Computed values

compound	space group	system	method	ε_s
Cs3Cl2Br	Immm, no. 71	-2.4% uniaxial strain along [100]	GGA-PBEsol	6.0